Simulation summary

Task: estimate the DFT (r2SCAN) result for Zr6Cu5Ga (Immm).
Answer: resistivity–mean free path product along the worst axis 22.2 ×10⁻¹⁶ Ω m² and transport spin polarization -32 %

Task: estimate the DFT (r2SCAN) result for MoCrIr₆ (P4/mmm).
Answer: reflectivity at 450 nm 67 %, reflectivity at 550 nm 66 %, reflectivity at 633 nm 65 % and reflectivity at 650 nm 65 %